Simulation summary

With HISS, we obtain for Sn4CaS5 (space group No. 71) a calculated band-gap energy of 0.5 eV. With r2SCAN, we obtain for LaSb2O4Br (space group No. 123) an enthalpy of formation of -2.1 eV per atom. With BEEF-vdW, we obtain for Cd6Se3STe2 (space group C2) a direction-averaged hole mass mh (harmonic mean) of 0.147 m0 and an enthalpy of mixing ΔH_mix from the I-4m2 end members Cd3Se2Te and Cd3S2Te of 1.272 meV per atom. Calculations on In3NSb2 (space group P3m1) with PBEsol yield an average volume per atom of 28 Å³/atom. Calculations on Sc2Sr3O6 (space group No. 139) ((001) plane strained biaxially by -1.2%) with rigid-ion Morse (force field) yield a strain-induced change in total energy of 4.175 meV per atom and an average in-plane stress (tensile positive) of -3.700 GPa. With PBEsol, we obtain for AlTi4C2Se (space group No. 187) a ρ(300 K) of 17 uOhm cm. With SCAN, we obtain for WSi (space group No. 198) a DOS within ~0.2 eV of EF of 0.529 states/eV per atom. With HSE06, we obtain for Al2PtIr (space group No. 47) a lowest zone-centre optic mode frequency (negative when imaginary) of 81.30 cm⁻¹. With PBEsol, we obtain for GaTi4SiC2 (space group No. 187) (remark: without LO-TO splitting) a maximum zone-center phonon frequency (no LO-TO splitting) of 658 cm⁻¹. With LDA, we obtain for BaB2GeO6 (space group No. 148) (remark: doubtful: it includes the strain energy of another functional's geometry) an enthalpy of formation of -2.7 eV per atom. With PBEsol, we obtain for ordered Sc0.5In0.5N (space group No. 156) a long-wavelength refractive index n∞ averaged over polarisation directions of 2.635. With optPBE-vdW, we obtain for Hg2AgBSe4 (space group No. 82) ((001) plane strained biaxially by -1.6%) a strain-induced change in total energy of 2.006 meV per atom and an average in-plane stress (tensile positive) of -0.790 GPa.